Computed values

1. VBr3 (vanadium(III) bromide), 2D sheet: PBE total magnetic moment per atom 0.50 μ_B/atom
2. YMn6SnSi3Ge2 (P-6m2, no. 187): PBEsol total magnetic moment per atom 0.86 μ_B/atom
3. CuMnAs (P4/nmm), (100) surface, 8.9 Å film: PBEsol (remark: not the ground state) total magnetic moment per atom 1.05 μ_B/atom
4. MnP (manganese phosphide), slab cut parallel to the (001) plane, thickness ≈ 9 Å, As substituted for the outermost P: RPBE total magnetic moment per atom 0.96 μ_B/atom
5. LiAg, slab cut parallel to the (110) plane, thickness ≈ 13 Å, Ti substituted for the outermost Li: PBE total magnetic moment per atom 0.10 μ_B/atom
6. TiVS4 (P2/m, no. 10), 2D sheet, 2L: LDA total magnetic moment per atom 0.00 μ_B/atom
7. TiMo3CN3 (P3m1, no. 156): HSEsol total magnetic moment per atom 0.09 μ_B/atom
8. Ni (nickel) (Fm-3m, no. 225), (110) facet, thickness t = 3.7 Å: PBEsol total magnetic moment per atom 0.78 μ_B/atom